Computed values

Crystal  Case  Method  Remark  Carbon-13 contact hyperfine coupling [MHz]  Dipolar part of the ¹³C hyperfine interaction, (A∥ − A_iso)/2 [MHz]
diamond (carbon)  substitutional boron atom adjacent to a substitutional germanium atom, charge 0, spin 1/2, about C3v symmetry, nucleus: C with 4 C at 1.53 to 1.54 Å, 3.69 Å from the atom with the most spin, mean of 3 alike  r²SCAN on HSE06 geometries  in a test radical the isotropic part was over 25% off the all-electron value  9.01  1.98